{"formula": "Sn3Si5", "sg": "P-43m", "case": "neutral Sn-on-Si antisite (next to 1 Si and 3 Sn), 32-atom cell, Sn-rich", "xc": "GGA-PBE", "E_form [eV]": 0.34}
{"formula": "LiPd7", "sg": "Fm-3m", "case": "neutral palladium vacancy defect (next to 2 Li and 10 Pd), Pd-rich case, periodic cell with 32 atoms", "xc": "PET-OMAD-S (machine-learned potential)", "E_form [eV]": 1.47}